Calculated properties

formula  space group  system  functional  remark  result
lanthanum orthoniobate  I4_1/a, #88  Zr_{La} center, optimal growth conditions for forming the defect  r²SCAN with HSE06 band edges  further charges may be stable  formation energy in the +1 charge state with the Fermi level at the valence band maximum -3.10 eV; formation energy in the 0 charge state with the Fermi level at the valence band maximum 1.54 eV
BaAl4O7  Pmn2_1, #31  O_{i} center, optimal growth conditions for forming the defect  r²SCAN with HSE06 band edges  further charges may be stable  formation energy (EF = Eg/2) 1.71 eV
Gd2Cu2In  P4/mbm, #127  (201) slab, outermost layer Cu, subsurface Gd  r2SCAN  -  outward displacement of the outermost Cu atoms relative to the slab centre -0.28 Å
cubic scandium sesquioxide  -  Cr_{i} center  HSE06  further charges may be stable  transition level ε(3+/4+) measured from the VBM 0.21 eV; transition level ε(3+/4+) measured down from the CBM 5.51 eV; transition level ε(+/3+) measured from the VBM 3.50 eV; transition level ε(+/3+) measured down from the CBM 2.21 eV; transition level ε(0/+) measured from the VBM 5.05 eV; transition level ε(0/+) measured down from the CBM 0.67 eV